Simulation summary

At the transition-state theory on r²SCAN+rVV10 level, the reaction MoCl5 → MoCl4* + Cl* at a full inhibitor layer of trimethoxy(phenyl)silane (bound by SiPh(OMe)3 → SiC8H11O2* + CH3O*; 1.1 per nm²), less one molecule per cell, on bare TiN(100) surface (supercell area 1.78 nm², p_gas = 10 Pa) (remark: not checked against measurements; the product can fall back, so it assumes a further step that takes 1 s; with estimated vibrations) shows a log10 of the net rate per site in s⁻¹ at 250 °C, ignoring competing reactions of 1.3, a log10 of the net rate per site in s⁻¹ at 400 °C, ignoring competing reactions of 1.1 and a log10 of the net rate per site in s⁻¹ at 550 °C, ignoring competing reactions of 1.0.
At the transition-state theory on PBEsol with r²SCAN+rVV10's prefactor level, a single Cu adatom on the W_0.75Bi_0.25 top layer of W(110) (remark: not checked against measurements; the adatom is metastable, as it's lower once it enters or rearranges the surface; the added element's arrangement is assumed) shows an adatom hop rate per path along the easy diffusion direction at 25 °C of 0.027 s⁻¹, an adatom hop rate per path along the easy diffusion direction at 100 °C of 21 s⁻¹, an adatom hop rate per path along the easy diffusion direction at 250 °C of 41000 s⁻¹ and an adatom hop rate per path along the easy diffusion direction at 400 °C of 2.8e+06 s⁻¹.
At the DFT-LDA level, BaTiO3 (perovskite) ((001)-oriented film under -3% biaxial strain, space group P4mm, pseudocubic setting with a ≤ b) (remark: not checked against measurements) shows an a-axis lattice constant of 3.830 Å, a b of 3.830 Å, a c-axis length of 4.126 Å, a V/f.u. of 60.51 Å3 and an average bond angle at the anions bridging octahedra of 172.5 deg.
At the optB88-vdW//rev-vdW-DF2 level, Ti(C2H5)F3* + H* → TiF3* + C2H6* on Al-terminated Al3Ti(110) (remark: this method puts whole depositions too far uphill) shows a reaction energy at infinite separation of the adsorbed species of 0.05 eV.
According to HSE06 hybrid DFT, an O vacancy occupied by a single H atom in amorphous In-Ga-Zn-O (In:Ga:Zn = 3:2:1) (site-averaged (4 sites) with 2 In + 2 Ga in the surrounding shell) (remark: a learned potential made the glass; not checked against measurements; leaves out levels buried in the valence band; some of its traps are shallow in r2SCAN, and may ionise in a larger cell) has an E_KS − E_CBM for the filled defect level, q = -1 of -0.91 eV.
According to harmonic transition-state theory on rev-vdW-DF2, *Ru(C2H5)Cl3 → *Ru(C2H4)Cl3 + *H over Ru(0001) (remark: this method missed its lab check on barriers) has a log10 of the rate constant of the forward reaction in s⁻¹ at 200 °C of 8.1, a log10 of the rate constant of the forward reaction in s⁻¹ at 300 °C of 8.9, a log10 of the rate constant of the forward reaction in s⁻¹ at 400 °C of 9.5 and a log10 of the reverse rate coefficient in s⁻¹ per surface site at 300 °C, for unit coverages of the reacting species of 3.8.
At the r²SCAN+rVV10 level, monolayer SnS in the SnS-type structure (at +4% strain along the zigzag axis with the other axis held, in a form with the polar displacement turned along the zigzag axis, on the polar form's lattice) (remark: not checked against measurements) shows an energy relative to the polar phase of 82.70 meV per 4-atom cell.
According to HSE06 hybrid DFT, P on O's site in monoclinic HfO2 in P21/c (on the O site with 4 Hf neighbours at a mean 2.20 Å, net spin 1 μB at charge +4 and 0 μB at charge +3) (remark: it has rearranged away from the named sites; one charge is never the lowest (negative U); the host also self-traps holes; such values missed their lab check) has a full width at half maximum of the emission band at 0 K for hole capture at charge +3 of 0.48 eV.
According to PBEsol Born charges, the cell's unreacted N-H bonds (16, held in place) around the step N-H* + Hf(NEtMe)4 → N-Hf(NEtMe)3* + HNEtMe on β-Si3N4(0001) covered with NH2 (6.0 nm⁻²) and NH (6.0 nm⁻²) (cell area 1.5 nm²) (remark: not checked against measurements; the product may have lower forms; rough, from few k-points) has a total IR intensity of their stretching modes after the reaction step (electric field normal to the surface) of 157 km/mol.
According to HSE06 hybrid DFT, Na in an interstitial position in c-boron nitride (remark: the carriers may be the host's own; a lower state may be missing; a further charge may be stable; this method missed its lab check) has a highest stable charge state of 1 e and a lowest stable charge state of 0.00 e.
At the r²SCAN+rVV10 level, Al,Si-codoped m-ZrO2 (P21/c), 6.25% Al and 3.12% Si per cation site, compensating V_O on 1.56% of O sites (no applied stress, one SQS realization with cell contents Zr29Al2SiO63) (remark: the monoclinic phase is strongly distorted) shows an average low-frequency dielectric constant at constant strain of 19.0, a lowest eigenvalue of the clamped static dielectric tensor of 16.4, an intermediate principal component of the static permittivity tensor (clamped) of 18.8 and a highest principal static k value at fixed strain of 21.6.
At the binary-encounter-Bethe (BEB) theory on Hartree-Fock orbitals with an ωB97M-V threshold level, gaseous WCl5(OiPr) (name: pentachloro(isopropoxo)tungsten) (remark: not checked against measurements; Hartree-Fock's electronic state may differ from DFT's) shows a total EI cross section (100 eV) of 27.1 Å², a total EI cross section (200 eV) of 21.5 Å², a total EI cross section (500 eV) of 12.6 Å² and a total EI cross section (1000 eV) of 7.62 Å².
According to r²SCAN-D4//PBE0-D3(BJ), the gas-phase reaction AuMe3(PMe3) + HF → AuMe2F(PMe3) + CH4 (remark: not checked against measurements) has a ΔH(298 K) of reaction of -79.4 kJ/mol.
At the r2SCAN meta-GGA level, B in an interstitial position in rhodium monosilicide in Pnma shows a defect relaxation volume (192-site supercell) of 5.6 Å3, a d_min(defect–Si) of 2.13 Å and a net atomic charge of the B defect atom from Bader analysis of -0.42 e.
According to r2SCAN meta-GGA, an extra Mo atom in amorphous Ru37Ta37N26 (relaxed from the largest voids, mean over sites) (remark: a learned potential made the glass) has a Bader charge of Mo at the saddle point of the lowest-barrier hop of 0.83 e, a V_Bader(Mo) at the lowest-barrier saddle point of 14.3 Å3, a magnetic moment of Mo at the saddle point of the lowest-barrier hop of 0.0 μB and a NN distance of Mo (saddle point, lowest-barrier hop) of 2.08 Å.
According to r2SCAN meta-GGA, an In atom (with a share of the trapped electrons; neighbours O at 2.08, 2.31, 2.38 and 2.38 Å; nearest metal Zn at 2.53 Å; 2.63 Å from the defect) at an O vacancy (charge 0; the missing O was bonded to 2 In and 2 Zn; nearest metals Zn at 1.7 Å, In at 2.2 Å, In at 2.6 Å, Zn at 3.0 Å and Ga at 3.1 Å) in In-Ga-Zn oxide (amorphous, 1:1:2 metal atomic ratio) (remark: a learned potential made the glass) has a defect-induced increase in the s-electron population of the atom's sphere of 0.20.